Computed values

| Crystal | System | Theory | Remark | Quadrupole coupling C_Q of ¹¹⁵In [MHz] |
|---|---|---|---|---|
| amorphous In-Zn oxide (In:Zn = 1:2) | In atom (bonded to 5 O; to 6 O without the defect; 2.51 Å from the defect) at an O vacancy holding one H (charge +1; as H on metal; the missing O was bonded to 3 In and 2 Zn; nearest metals Zn at 1.9 Å, In at 2.1 Å, In at 2.5 Å, In at 2.7 Å and Zn at 2.7 Å) | LAK on r²SCAN geometries | such values missed their lab check, which had only other elements; a learned potential made the glass | -213 |